1. amorphous In-Zn oxide (In:Zn = 5:1), O atom (bonded to 2 In and 1 Zn; to 3 In and 1 Zn without the defect; 2.45 Å from the defect) at interstitial H (charge +1; as a hydroxyl; nearest metals In at 2.7 Å, Zn at 2.7 Å, In at 2.8 Å, In at 2.9 Å and In at 3.2 Å): r²SCAN (remark: not checked against measurements; a learned potential made the glass; includes a lasting rearrangement of the glass; without the cell's charged background, about 0.2 eV higher per unit of positive charge; with the core hole its sign may differ) ΔE_B(O 1s, initial state) with respect to the pristine-film O average 0.24 eV, O 1s BE shift (initial state only, same atom, defective minus pristine) -0.20 eV
2. pyridine adsorbed on bare Si(111), with adatoms and rest atoms (2×2), undissociated, 0.65 molecules/nm²: r2SCAN+rVV10 (remark: this method missed its lab check) adsorbate binding energy E_b (more negative = stronger binding) -1.43 eV
3. AlN(0001) carrying 0.75 F per outermost Al atom, with 4.0 N/nm² each replaced by 3 F, reaction N(surface) + 3/2 F2(g) → 3 F(surface) + 1/2 N2(g), simulation cell with a 1.00 nm² cross-section parallel to the surface: r2SCAN+rVV10 (remark: not checked against measurements; a rebuilt layer, which a real surface needn't reach; the polar slab has an unscreened field) integral reaction energy at this coverage, averaged from zero coverage -12.15 eV
4. O adatom on Ru(10-10): r2SCAN+rVV10 (remark: this method missed its lab check on barriers; the slab's magnetism may be an artefact) E_a for hopping along the fast-diffusion direction 0.493 eV
5. MoCl5/GaAs(110) adsorption system with a bare substrate, undissociated, 0.74 molecules/nm²: r2SCAN+rVV10 (remark: partly dissociated, with a bond stretched by over 18%) E_def,surf 2.09 eV, deformation energy of the adsorbate 2.48 eV, interaction energy of adsorbate and substrate frozen in their adsorbed geometries -6.71 eV, nonlocal dispersion component of E_ads -0.58 eV, adsorption ΔZPE 0.01 eV, highest adsorbate harmonic frequency 391 1/cm
6. reaction Al(N(CH3)2)* → Al* + N(CH3)2* on Al/Cu-terminated η2-CuAl(001) (axes b < c < a): optB88-vdW//rev-vdW-DF2 (remark: the same calculation in rev-vdW-DF2 missed its lab check) E_a from the adsorbed reactant 0.87 eV
7. theta-Al2O3 in C2/m, N on O's site next to interstitial H, charge +1, spin 1/2, on the O site with 3 Al at a mean 1.79 Å, about C1 symmetry, nucleus: O with 3 Al at 1.75 to 1.87 Å, 2.9 Å from the atom with the most spin: HSE (remark: this charge is never the stable one) isotropic ¹⁷O hyperfine constant A_iso -3.75 MHz, electron–nuclear dipolar coupling constant T for ¹⁷O (A∥ = A_iso + 2T) -3.75 MHz, C_Q(¹⁷O) 3.69 MHz, η 0.33, atomic spin population (Voronoi partitioning) 0.021 electrons, s-orbital spin population in the atom's PAW sphere 0.001 electrons
8. β-Si3N4 in P63/m, Hg on Si's site, charge -3, spin 1/2, about Cs symmetry, nucleus: Si with 4 N at 1.65 to 1.77 Å, 2.9 Å from the atom with the most spin, mean of 2 alike: PBEsol on HSE06 geometries (remark: this charge is never the stable one) atomic spin population (Voronoi partitioning) 0.002 electrons
9. reaction Mo(CH3NCH2)(N(CH3)2)* → Mo(N(CH3)2)* + CH3NCH2* on Si-terminated Mo3Si(110) precovered with 14.8 Si per nm², 1.35 nm² of surface per periodic cell: optB88-vdW//rev-vdW-DF2 (remark: the same calculation in rev-vdW-DF2 missed its lab check on clean surfaces' barriers; the layer has a lower arrangement that the search missed; the saddle has no imaginary mode on a rigid slab) transition-state destabilization relative to the clean surface, both energies referenced to the gas (positive = less stable) -0.14 eV
10. α-quartz SiO2(0001) with a geminal silanol density of 9.7 nm⁻², band of the torsion of OH bonded to Si (one mode per cell) at the reacting site after the step O-H* + SiMe3(NMe2) → O-SiMe3* + HNMe2, cell covering 1.4 square nanometres: rev-vdW-DF2 (remark: such values missed their lab check in r2SCAN+rVV10; the product may have lower forms; less sure, as it couples to atoms that were held) harmonic vibrational wavenumber ν̃ 739 1/cm
11. cassiterite (tin(IV) oxide), palladium on the tin site (Pd_Sn), charge +1, spin 1/2, about C2v symmetry, nucleus: Sn with 6 O at 2.05 to 2.10 Å, 5.49 Å from the atom with the most spin, mean of 2 alike: HSE atomic spin population (Voronoi partitioning) -0.001 electrons, p-orbital spin population in the atom's PAW sphere -0.001 electrons
12. the reaction NH3* + O* → NH2* + OH* on Ir(111) precovered with 9.7 O per nm², 1.03 nm² cell: harmonic transition-state theory on r2SCAN+rVV10//rev-vdW-DF2 (remark: the same calculation in rev-vdW-DF2 missed its lab check on clean surfaces' barriers; the layer rearranges into a higher form than its reference, and a lower one may exist; the search may have missed a lower arrangement of the layer) log10(k_f/s⁻¹) at 200 °C, per site at unit coverages 4.8, log10(k_f/s⁻¹) at 300 °C, per site at unit coverages 6.3, log10(k_f/s⁻¹) at 400 °C, per site at unit coverages 7.3, log10 of the reverse rate constant in s⁻¹ at 300 °C, per site at unit coverages 11.7
13. MgAl2O4 spinel in Fd-3m, Ru on Mg's site: r2SCAN with HSE06 band edges (remark: such peaks were too low in GaN) photoluminescence peak energy for radiative recombination of a valence-band hole with the defect in charge state 0 2.61 eV
14. Si30C10O55H30 model of organosilicate glass (SiCOH) with a methyl-to-silicon ratio of 1:3, reaction Si-CH3 + H2S → Si-SH + CH4 of one molecule with one Si-CH3 bond, one bond chosen for a low TS, 1.84 Å long, coordination 3 O + 1 C at the attacked Si and 3 H + 1 Si at the leaving C, angles to the bond at that C 109°, 111°, 112°: transition-state theory on r2SCAN+rVV10 (remark: not checked against measurements; the glass is a bond-switching model; no tunnelling or back reaction) log10 of the frequency factor in s⁻¹ at 25 °C, zero-point term included 11.9, log10 of the rate constant in s⁻¹ from the pre-reaction complex at 400 °C -6.8, log10 per-bond rate (s⁻¹, equilibrated with 1 bar of gas, 400 °C) -9.8, log10 of the frequency factor in s⁻¹ at 400 °C, zero-point term included 11.3, log10 of the rate constant in s⁻¹ from the pre-reaction complex at 900 °C 0.7, log10 per-bond rate (s⁻¹, equilibrated with 1 bar of gas, 900 °C) -3.2
15. C-type yttrium sesquioxide, bismuth on the yttrium site (Bi_Y), 6-coordinate Y site, mean Y–O bond length 2.28 Å, spin-only moments 1 μB (charge +1) and 0 μB (charge 0): HISS (remark: one charge is never the lowest (negative U); such values missed their lab check) Franck–Condon energy E_FC in final charge state +1, from the ground-state geometry of initial charge state 0 1.10 eV, Huang–Rhys factor in charge state +1, starting from the geometry of charge state 0 19, effective vibrational energy ħΩ of the charge +1 state along the +1/0 configuration coordinate 55 meV, Franck–Condon energy E_FC in final charge state 0, from the ground-state geometry of initial charge state +1 1.22 eV, Huang–Rhys factor in charge state 0, starting from the geometry of charge state +1 21, effective vibrational energy ħΩ of the charge 0 state along the +1/0 configuration coordinate 54 meV
16. amorphous indium gallium zinc oxide with an atomic ratio of In:Ga:Zn = 3:1:1, O atom (bonded to 1 In, 1 Ga and 1 Zn; 3.11 Å from the defect) at an O vacancy holding one H (charge -1; as H on metal; the missing O was bonded to 2 In and 2 Zn; nearest metals Zn at 1.7 Å, Zn at 1.9 Å, In at 2.4 Å, Zn at 2.5 Å and Ga at 3.2 Å): HSE06 on r2SCAN geometries (remark: such values missed their lab check; a learned potential made the glass; it may ionize in a larger cell; metals trap two of the electrons, and in HSE06 such forms are almost never as stable as charge +1; includes a lasting rearrangement of the glass) nuclear quadrupole coupling constant C_Q of ¹⁷O 4.15 MHz
17. m-hafnium(IV) oxide, hydrogen interstitial paired with tungsten on the hafnium site (H_i–W_Hf), spin-polarized, total moment 1 μB at charge state +2 and 2 μB at charge state +1, not the lowest-energy structure but a metastable one at charge state +1: DD-r2SCAN (remark: the pair isn't bound at some charges) mass-weighted displacement ΔQ between charge states +2 and +1 1.72 amu^½ Å, maximum atomic displacement between charge states +2 and +1 0.11 Å
18. amorphous Ga2O3, Ga atom (neighbours O at 1.86, 1.96, 1.98 and 2.14 Å; H at 1.62 Å; nearest metal Ga at 3.07 Å; 1.62 Å from the defect) at interstitial H (charge -1; as H on metal; nearest metals Ga at 1.6 Å, Ga at 1.9 Å, Ga at 2.9 Å, Ga at 3.0 Å and Ga at 3.4 Å): LAK on r2SCAN geometries (remark: such values missed their lab check; a learned potential made the glass; usually not the lowest form at this charge; includes a lasting rearrangement of the glass) C_Q (e²qQ/h) of ⁷¹Ga -31.5 MHz, quadrupole asymmetry parameter η 0.78
19. amorphous In-Ga oxide (In:Ga = 3:1), In atom (neighbours O at 2.11, 2.13, 2.20, 2.30 and 2.38 Å; H at 1.81 Å; nearest metal In at 3.22 Å; 1.81 Å from the defect) at an O vacancy holding two H (charge 0; as two H on metals; the missing O was bonded to 4 In; nearest metals In at 2.2 Å, In at 2.2 Å, In at 2.2 Å, In at 2.4 Å and In at 3.7 Å): r²SCAN (remark: such values missed their lab check, which had only other elements; a learned potential made the glass) nuclear quadrupole interaction constant C_Q(¹¹⁵In) -241 MHz, quadrupole asymmetry parameter η 0.16
20. rutile germanium(IV) oxide, titanium interstitial (Ti_i): r2SCAN with HSE06 band edges + a hydrogenic model with r2SCAN's band mass (remark: a lower state may be missing; less sure for a partly filled d or f shell; the host's gap may be too narrow) (+2/+1) double donor level above the valence band 3.67 eV, (+2/+1) double donor level below the conduction band 0.09 eV, (+1/0) donor level above the valence band 3.73 eV, (+1/0) donor level below the conduction band 0.02 eV
21. gaseous Zr(OMe)3(OSiMe3), name: trimethoxo(trimethylsiloxo)zirconium: ωB97M-V without VV10//ωB97X-D3(BJ) μ_tot 0.90 D
22. gallium mononitride, fluorine interstitial paired with iron on the gallium site (F_i–Fe_Ga), spin-polarized, total moment 3 μB at charge state +1 and 4 μB at charge state 0, not the lowest-energy structure but a metastable one at charge state 0: DD-r2SCAN (remark: the same atoms are lower as another defect; may be a broken-symmetry spin state; the pair isn't bound at some charges) (+1/0) donor level above the valence band 0.44 eV, (+1/0) donor level below the conduction band 3.25 eV
23. SiH2Cl adsorbate on tetragonal MoSi2(112) (Si termination) precovered with (CH3)3CN at 2.4 nm⁻², 1.65 nm² of surface per periodic cell: optB88-vdW//rev-vdW-DF2 (remark: the same calculation in rev-vdW-DF2 missed its lab check on clean surfaces; an adsorbed state may be short-lived; the clean surface's cell may differ in width) change in adsorption energy relative to the clean surface (positive = weaker binding) 0.31 eV
24. gas-phase reaction WO(NH2)3F + NH3 → WO(NH2)4 + HF: ωB97M-V//ωB97X-D3(BJ) (remark: this method missed its lab check on activation energies; the saddle lies below the separated products) H(TS) − H(separated reactants) at 298 K on the singlet (S = 0) surface 77.3 kJ/mol
25. the first transition state in the aqueous cleavage of the Si-N bond of SiH(OH)2-NHSiH3 (a cluster model of silicon nitride) by water (helped by NH3), 3 further explicit waters, etchant at 1 mol/L, associative path; at this point: Si-O forms and H transfer: B3LYP-D4/C-PCM Si–N distance to the leaving group 1.758 Å, abs(ν_imag) 806 1/cm, silicon–oxygen separation along the forming bond 1.907 Å, angle between the forming bond and the leaving-group bond 87 deg
26. monoclinic ZrO2 in P21/c, Ge on Zr's site next to Ti on Zr's site, charge +1, spin 1/2, about C1 symmetry, nucleus: Zr with 7 O at 2.02 to 2.32 Å, 2.23 Å from the atom with the most spin: PBEsol on HSE06 geometries (remark: a lower, rearranged state exists; the isotropic part lacks core polarization) Zr-91 spin-dipolar hyperfine constant A_dip (A∥ = A_iso + 2A_dip) -0.76 MHz
27. bare Mo2N(001) in its β phase, ordered monolayer of the phosphonic acid C12H27O3P (R-PO(OH)2 → RPO3H* + ½ H2, R = dodecyl), coverage 3.69 molecules nm⁻², 2 per surface cell: BEEF-vdW on rev-vdW-DF2 geometries (remark: not checked against measurements; r2SCAN+rVV10's magnetism here may be an artefact) bare-substrate work function 4.06 eV
28. AlTi2C in P6_3/mmc, hexagonal, vanadium on the aluminum site: r²SCAN (remark: not checked against measurements) V impurity formation energy, referenced to bulk V and bulk Al 1.75 eV
29. uncovered (100) face of copper, O atom (bonded to O, and to 2 Cu of the surface; one of 2 alike) of intact adsorbed O3, adsorption density 0.99 nm⁻²: PBEsol ΔSCF on r2SCAN+rVV10 geometries (remark: at best metastable, as a reacted form is lower) O 1s binding energy (referenced to the Fermi level, calibrated to one measured line) 531.08 eV
30. rutile-structured TiO2 with Ti-site co-substitution of 1 Bi and 1 Ta per 16-f.u. supercell, energetically preferred among sampled configurations, mechanically free, P1 structure: GGA-PBEsol (remark: not checked against measurements; the rutile cell can't hold a distortion that may lower it) calculated E_g 1.38 eV
31. elemental rhodium in Fm-3m, cubic, H adatom on the (111) surface, unreconstructed vicinal (332) surface, B step (close-packed, triangular microfacet), 12.3 Å terraces, H at the step in an fcc hollow, one per 8.0 Å of step, bonded to 1 Rh at the step foot and 2 Rh of the terrace: GGA-PBEsol height relative to the unrelaxed step edge -1.19 Å, signed horizontal distance from the ideal, unrelaxed step edge (downhill positive) 2.37 Å, minimum H-Rh distance 1.83 Å
32. amorphous indium gallium zinc oxide with an atomic ratio of In:Ga:Zn = 2:1:3, Zn atom (bonded to 4 O and 1 H; to 4 O without the defect; 1.83 Å from the defect) at an O vacancy holding two H (charge 0; as two H on metals; the missing O was bonded to 3 In and 1 Zn; nearest metals In at 2.0 Å, Zn at 2.3 Å, In at 2.5 Å, In at 2.5 Å and Zn at 2.6 Å): r²SCAN (remark: such values missed their lab check; a learned potential made the glass) zinc-67 quadrupolar coupling C_Q 17.2 MHz, quadrupole asymmetry parameter η 0.37